{"compound": "rhombohedral Sr3La3YTe8", "space_group": "R-3m, No. 166", "method": "r²SCAN+rVV10", "formation energy from the elements [eV/atom]": -1.9}
{"compound": "RbNa3(O2)4", "space_group": "I4/mmm", "method": "DFT-r2SCAN", "formation energy from the elements [eV/atom]": -0.8}
{"compound": "cubic Rh3Sb", "space_group": "Pm-3m, No. 221", "method": "DFT-r2SCAN", "formation energy from the elements [eV/atom]": -0.3}
{"compound": "orthorhombic Rb2NaInSb2", "space_group": "Ibam, No. 72", "method": "r²SCAN+rVV10", "formation energy from the elements [eV/atom]": -0.6}